Calculated properties

Compound	Symmetry	Case	Theory	Workfunction [eV]
(110)-oriented orthorhombic Co2PdPt surface	Pmmm, no. 47	t_film = 4.4 Å	PBE	5.12